crystal & space group & system & method & workfunction [eV] \\
\hline
MgPt2Si2(010) surface & C2/m & slab thickness = 13.7 Å & PBEsol & 4.50 \\
Rh3Al4 & R-3m & (0001) surface, 20.2 Å film & r2SCAN & 4.54 \\
SrAu2Zn2(100) surface & I4/mmm & slab thickness = 8.4 Å & PBEsol+D3(BJ) & 3.71 \\
ZrTiZnGa(100) surface & I-4m2 & slab thickness = 4.1 Å & LDA & 3.38 \\